O vacancy with added F near the interface of SiO₂ on relaxed Si₀.₅Ge₀.₅(001), distance from interface 1 into the amorphous SiO₂: 0.0 Å | HSE06 (remark: one site in one model; its depth differs with its charge; not checked against measurements) | binding energy (positive if bound) relative to a free F atom (charge 0 before and after): 3.65 eV | binding energy (positive if bound) relative to a free F atom (charge -1 before and after): 6.54 eV | binding energy (positive if bound) relative to a free F atom (Fermi level at the CBM of Si0.5Ge0.5): 4.09 eV
Si dangling bond (backed by two Si and one O) with added F near the interface of SiO2 on Si0.75Ge0.25(001) strained to Si, Si₀.₇₅Ge₀.₂₅ side of interface 2, d = 0.8 Å | HSE06 (remark: one site in one model; the site was built around H, so may be tight; a lower structure may be missing; not checked against measurements) | binding energy (positive if bound) relative to a free F atom (charge 0 before and after): 5.63 eV | binding energy (positive if bound) relative to a free F atom (Fermi level at the VBM of Si0.75Ge0.25): 5.31 eV | binding energy (positive if bound) relative to a free F atom (Fermi level at mid-gap of Si0.75Ge0.25): 5.63 eV | binding energy (positive if bound) relative to a free F atom (Fermi level at the CBM of Si0.75Ge0.25): 5.63 eV
N_O + F near the interface of amorphous HfO₂ on amorphous In₂O₃, distance from interface 1 into the amorphous In₂O₃: 2.3 Å | HSE06 (remark: one site in one model; includes a wider rearrangement of the stack; not checked against measurements) | binding energy (positive if bound) relative to a free F atom (charge +4 before and after): 4.96 eV | binding energy (positive if bound) relative to a free F atom (charge +3 before and after): 5.54 eV | binding energy (positive if bound) relative to a free F atom (Fermi level at the CBM of amorphous In2O3): 5.04 eV
regular Sn-Al bond with added F near the interface of amorphous Al2O3 on SnO(001), SnO side of interface 1, d = 0.7 Å | HISS (remark: one site in one model; the passivant doesn't stay bonded at the defect; not checked against measurements) | binding energy (positive if bound) relative to a free F atom (Fermi level at the VBM of SnO): 4.08 eV | binding energy (positive if bound) relative to a free F atom (Fermi level at mid-gap of SnO): 4.28 eV | binding energy (positive if bound) relative to a free F atom (Fermi level at the CBM of SnO): 4.48 eV
As vacancy with added F near the Al₂O₃/As-terminated GaAs(001) interface, depth 0.7 Å in the GaAs, upper As-terminated (001) face against Al₂O₃, interface 1 | r²SCAN (remark: one site in one model; includes a wider rearrangement of the stack; the defect moves or rebonds away from this site; its depth differs with its charge; not checked against measurements) | binding energy (positive if bound) relative to a free F atom (Fermi level at mid-gap of GaAs): 6.41 eV | binding energy (positive if bound) relative to a free F atom (Fermi level at the CBM of GaAs): 5.99 eV